DFT results

Formula & Space group & Method & Total magnetic moment per atom [μB/atom] \\
\hline
Cs$_3$Fe$_2$Cl$_9$ & P$\bar{3}$m1, No. 164 & r2SCAN+U+rVV10 & 0.00 \\
BiCrF6 & R-3 & r2SCAN+U & 0.38 \\
TaCo$_4$Pd & F$\bar{4}$3m, No. 216 & DFT-r2SCAN & 1.05 \\
MnSnWO6 & P-31c & r2SCAN+U & 0.00 \\
BaAuPuS$_3$ & Cmcm, No. 63 & DFT-r2SCAN & 0.83 \\
Rb$_3$Na$_2$ScF$_9$ & P$\bar{3}$m1, No. 164 & DFT-r2SCAN & 0.07 \\
TiTa & P2$_1$/m, No. 11 & DFT-r2SCAN & 0.01 \\
RbNp(SO4)2 & P21/c & r2SCAN+U & 0.33 \\
Ti$_{10}$Ge$_7$ & P$\bar{3}$1m, No. 162 & DFT-r2SCAN & 0.00 \\
Y$_5$Zn$_2$Se$_2$ & Cmce, No. 64 & DFT-r2SCAN & 0.09 \\
CrNi$_9$Al$_2$ & P4/mmm, No. 123 & DFT-r2SCAN & 0.02 \\
Ti$_3$CrIr$_{12}$ & P4/mmm, No. 123 & DFT-r2SCAN & 0.00 \\
EuV$_2$O$_6$(IO$_3$) & Pbcm, No. 57 & DFT-r2SCAN & 0.46 \\
Sc6Mg2Al & P-3m1 & DFT-r2SCAN & 0.00 \\
ZnMoF$_6$ & C2/m, No. 12 & r2SCAN+U & 0.25 \\
La2Ir4SnSb3 & P-4m2 & DFT-r2SCAN & 0.00 \\